Simulation summary

Task: estimate the DFT-r2SCAN result for a (101̄0) slab of IrRu₃ (P6₃/mmc).
Answer: WF 4.9 eV

Task: estimate the DFT-r2SCAN result for a (210) slab of Cr3Si-type Mo₃Pt.
Answer: WF 4.5 eV